According to r²SCAN+rVV10 with PBEsol's Born charges and ε∞, the 8-formula-unit BaZrO3 perovskite supercell with 1 In substituted for Zr and 1 F for O (most stable configuration found, fully relaxed, Pm symmetry, pseudocubic a ≤ b ≤ c, clamped single-domain values at 0 K) (remark: this method missed its lab check; the cell is polar, so this may be a frozen ferroelectric's response; its symmetry isn't settled) has an average static permittivity ⟨εs⟩ of 40.4, an a-axis static dielectric constant of 38.6, a static permittivity in the b direction of 38.3 and a zero-frequency relative permittivity for E ∥ c of 44.4.

At the r²SCAN+rVV10 level, a wurtzite Al0.86B0.14N(0001) capacitor with short-circuited Ta(111) electrodes (film 8 cation planes thick with zigzag-chain ordering of the minority cation, bcc Ta electrode strained to the film's in-plane lattice, monodomain) (remark: the same calculation in HSE06 missed its lab check; an electrode reconstructed; an interface reacted) shows an n-type SBH (polarization away from the interface) of 2.29 eV, a Φn (P pointing toward the interface) of 1.92 eV, a hole SBH at the interface on the tail side of the polarization vector of 2.80 eV and a φBp at the interface where P points from the film into the electrode of 3.17 eV.